Q: What does HSEsol give for hafnium nickel silicide (HfNi$_{2}$Si$_{2}$) (space group I4/mmm) (at 15 GPa)?
A: The density of states N(E) averaged over approximately E$_{F}$ ± 0.2 eV is 0.329 states/eV per atom.

Q: What does PET-OMAD-S (machine-learned potential) give for TaNbVN3 (space group Amm2) (remark: without LO-TO splitting)?
A: The maximum zone-center phonon frequency (no LO-TO splitting) is 612 1/cm.

Task: estimate the Stillinger-Weber (force field) result for CdHg$_{2}$Se$_{2}$Te (space group Cmc2$_{1}$) (remark: without LO-TO splitting).
Answer: maximum zone-center phonon frequency (no LO-TO splitting) 229 1/cm

Task: estimate the LDA result for lanthanum nickel phosphide (LaNiP) (space group I4$_{1}$md).
Answer: E$_{form}$ -1.2 eV atom⁻¹

Q: What does optB88-vdW give for Cd$_{5}$S$_{2}$Se$_{3}$ (space group R-3m)?
A: The density of states N(E) averaged over approximately E$_{F}$ ± 0.2 eV is 0.216 states/eV per atom.

Task: estimate the r2SCAN result for Ba2Ta2O7 (space group Imma).
Answer: lowest Γ-point phonon frequency excluding acoustic modes (imaginary reported as negative) -34.96 1/cm

Q: What does r2SCAN give for intermetallic La$_{2}$AgIn$_{3}$ (space group P3m1)?
A: The density of states N(E) averaged over approximately E$_{F}$ ± 0.2 eV is 0.165 states/eV per atom.

Q: What does PBEsol give for SrSb (space group P63/mmc)?
A: The Voigt–Reuss–Hill shear modulus is 18.66 GPa, the VRH-averaged elastic modulus E is 47.78 GPa, the elastic modulus C$_{11}$ is 56.74 GPa, the elastic modulus C$_{12}$ is 32.51 GPa, the elastic modulus C$_{13}$ is 19.37 GPa and the elastic modulus C$_{33}$ is 70.16 GPa.

Q: What does TASK give for potassium gold hydride (KAuH$_{2}$) (space group R-3m)?
A: The conduction-band effective mass is 0.65 m_0.

Q: What does r2SCAN give for magnesium hafnium oxide (MgHfO$_{3}$) (space group R3c) (on the lattice of MgTiO3)?
A: The calculated bandgap energy is 6.1 eV.

Task: estimate the r2SCAN+D3(BJ) result for hafnium zirconium tin selenide (Hf$_{2}$ZrSnSe$_{8}$) (space group P3m1) (+2.4% shear strain between [11-20] and [0001]).
Answer: calculated E$_{g}$^dir 1.320 eV

Q: What does mBEEF give for magnesium zinc oxide (MgZn$_{4}$O$_{5}$) (space group R3m)?
A: The calculated bandgap energy is 1.7 eV.
As measured, Zn0.8Mg0.2O (alloy, wurtzite, P63mc) has an optical gap of 3.75 eV (film, 300 K, nominal composition, Mg fraction 0.1725 by EDX, Tauc plot of absorption).

Q: What does r2SCAN give for C49 HfSi$_{2}$ (at 4 GPa)?
A: The lowest Γ-point phonon frequency excluding acoustic modes (imaginary reported as negative) is 120.2 1/cm.

Task: estimate the optPBE-vdW result for Na2Pd3O4 (space group Immm) (+1% uniaxial strain along [001]).
Answer: E$_{strain}$ 0.305 meV/atom and tension-positive uniaxial stress 1.008 GPa

Task: estimate the PET-OMAD-S (machine-learned potential) result for Sc$_{3}$SbTe$_{2}$ (space group Immm).
Answer: cell volume per atom 24 A^3/atom

Q: What does optB86b-vdW give for Rb2PtSe2 (space group Immm) (remark: doubtful: it includes the strain energy of another functional's geometry)?
A: The E$_{form}$ is -0.9 eV atom⁻¹.